compound, space group, functional, formation energy [eV per atom]
ScCuH2F2, "R3m, no. 160", rev-vdW-DF2, -1.47
YCrCo4, "Immm, no. 71", PBE, 0.02